Simulation summary

| Compound | Symmetry | Functional | Electron effective mass m* [m0] |
|---|---|---|---|
| AsBeK<sub>4</sub>P | R3m | GGA-PBE | 0.28 |
| BrClCs<sub>2</sub>O<sub>6</sub> | Cm | GGA-PBEsol | 1.01 |